Simulation summary

Within r2SCAN, gamma-pentatantalum trisilicide (remark: doubtful: the average over energy may be far from the value at the Fermi level itself, and can even change the other way) is found to have a density of states within about 0.4 eV of the Fermi level of 0.576 states/eV per atom.
Within mBJ, MgZn₂Te₃ in Imm2, No. 44 is found to have a hole mass (harmonic mean over directions) of 0.380 m_e.
InBPAs in P-4m2, No. 115 was studied in PBE, where its energy of formation equals 0.1 eV per atom.
Within GFN1-xTB (tight binding), NbMo₂TaS₈ in Imm2, No. 44 is found to have a volume of 17 Å³ per atom.
TiPtSi₂ in Pmn2₁, No. 31 (-3% biaxial strain in the (100) plane) was studied in r2SCAN, where its density of states within about 0.2 eV of the Fermi level equals 0.439 states/eV per atom.
HgGaTe₂ in P-6m2, No. 187 was studied in PBE+D3 (remark: doubtful: it includes the strain energy of another functional's geometry), where its energy of formation equals -0.1 eV per atom.
Within r2SCAN+rVV10, AlBiO₃ in R-3, No. 148 (on the lattice of TiBiO3) is found to have a calculated band gap of 2.2 eV.
CdMnZnSe₃ in Imm2, No. 44 was studied in r2SCAN (remark: not the ground state), where its net moment equals 0.8 μB per atom.
Zr₃CN₂ in C2/m, No. 12 was studied in r2SCAN+D3(BJ) (remark: doubtful: it includes the strain energy of another functional's geometry), where its energy of formation equals -1.7 eV per atom.
PdNi₆Cu₂Sn₃ in P-3m1, No. 164 (at 1.5 GPa) was studied in PBEsol, where its change in volume equals -0.831 %.
TaNbMoP₃ in Amm2, No. 38 was studied in PET-OMat-S (machine-learned potential), where its energy of formation equals -0.8 eV per atom.
Hf₃S₄Se₂ in P-3m1, No. 164 (P-3m1 order with 33% unlike pairs) was studied in vdW-DF-cx (remark: doubtful: it includes the strain energy of another functional's geometry), where its energy of formation equals -1.6 eV per atom.
Within PET-OMat-S (machine-learned potential), PbSi₂ in C2/m, No. 12 (+1.6% biaxial strain in the (001) plane) is found to have a volume of 27 Å³ per atom.
ScNbB₄ in P6/mmm, No. 191 was studied in LAK, where its energy of formation equals -0.9 eV per atom.
Within SevenNet-0 (machine-learned potential), GeSi7C8 in R3m (remark: without LO-TO splitting) is found to have a top optical phonon of 839 cm⁻¹.
Li₄BaN₂ in I4₁/amd, No. 141 (-0.5% biaxial strain in the (110) plane) was studied in PBE+D3(BJ), where its volume equals 15 Å³ per atom.